Computed values

Q: What does r²SCAN+rVV10 give for the GaP (111)B [F-43m]/ZnS (0001)A [P63mc] [4H polytype] interface?
A: The ideal work of separation is 2.61 J m-2, the shortest film–substrate distance is 2.34 angstrom and the interface dipole potential step ΔV is -0.56 eV.

Task: estimate the r²SCAN+rVV10 result for Fm-3m HfO2(110) on Pm-3m Na3OCl(110).
Answer: ideal work of separation 1.89 J m-2, shortest film–substrate distance 2.06 angstrom and interface dipole potential step ΔV 3.71 eV

Q: What does r²SCAN+rVV10 give for Os(0001) on NiGe(011) (MnP structure)?
A: The ideal work of separation is 3.02 J m-2, the W_ad (capped at 2γ_metal) is 3.02 J m-2, the contact angle is 100 degrees and the interfacial distance is 2.04 angstrom.

Q: What does r²SCAN+rVV10 give for the Hf (0001) [P63/mmc]/BaCu2O2 (100) [I41/amd] interface (remark: this method failed a lab check: work of separation)?
A: The ideal work of separation is 2.78 J m-2.

Q: What does r²SCAN+rVV10 give for Pnma LaInO3(110) on Pbcm CaNb2O4(010)?
A: The ideal work of separation is 1.65 J m-2, the shortest film–substrate distance is 2.21 angstrom and the interface dipole potential step ΔV is 0.82 eV.

Q: What does r²SCAN+rVV10 give for the Ga2Se3 (010) [Cc]/SrTiO3 (110) [Pm-3m] interface?
A: The ideal work of separation is 1.02 J m-2, the shortest film–substrate distance is 1.88 angstrom and the interface dipole potential step ΔV is 1.04 eV.

Q: What does r²SCAN+rVV10 give for the interface between Ag (111) and ZrO2-terminated BaZrO3 (001) (remark: this method failed a lab check: a work of adhesion's change between two substrates)?
A: The ideal work of separation is 0.82 J m-2, the W_ad (capped at 2γ_metal) is 0.82 J m-2 and the contact angle is 110 degrees.

Q: What does r²SCAN+rVV10 give for the Ga2AsP (001) [P-4m2] [zincblende (100)]/K2Se3 (010) [Cmc21] interface?
A: The ideal work of separation is 0.67 J m-2, the shortest film–substrate distance is 2.29 angstrom and the interface dipole potential step ΔV is -0.16 eV.

Task: estimate the r²SCAN+rVV10 result for F-43m AlP(110) on P-4m2 Si3Ge(112) [diamond structure (110)], fit 2.
Answer: work of separation W_sep 1.91 J m-2, shortest cross-interface distance d_min 2.30 angstrom and interfacial dipole shift -0.28 eV

Task: estimate the r²SCAN+rVV10 result for P4/nmm ZrSiS(001) on P42/mnm IrO2(110).
Answer: ideal work of separation 0.90 J m-2, shortest film–substrate distance 1.66 angstrom and contact potential -1.25 eV

Q: What does r²SCAN+rVV10 give for the Pb (110) [Fm-3m]/CoO (100) [Fm-3m] interface (remark: this method failed a lab check: work of separation)?
A: The ideal work of separation is 0.68 J m-2.

Q: What does r²SCAN+rVV10 give for the Y2BiO2 (001) [I4/mmm]/Ir (100) [Fm-3m] interface?
A: The ideal work of separation is 4.21 J m-2, the shortest film–substrate distance is 3.17 angstrom and the contact potential is -1.62 eV.